## In(001) (I4/mmm)/BaS(100) (Fm-3m) interface, fit 2
r²SCAN+rVV10 results
shortest nearest-neighbour distance across the interface: 2.83 Å
dipole potential step across the interface: 1.74 eV

## NiB(010) (Cmcm)/GeAsSe(001) (Pnna) interface
r²SCAN+rVV10 results
shortest nearest-neighbour distance across the interface: 2.41 Å
dipole potential step across the interface: 0.605 eV

## Ta5N6(10-10) (P63/mcm)/Ba2OTe(001) (P4/nmm) interface
r²SCAN+rVV10 results
shortest nearest-neighbour distance across the interface: 2.76 Å
dipole potential step across the interface: 1.14 eV

## Ba2CaWO6(110) (I4/m)/Si(100) (Fd-3m) interface
r²SCAN+rVV10 results
shortest nearest-neighbour distance across the interface: 1.68 Å
dipole potential step across the interface: -3.09 eV